First-principles data

Within r2SCAN, the interface between Ta<sub>2</sub>AlC and AlN (0001) is found to have an interface energy of 1.17 J/m².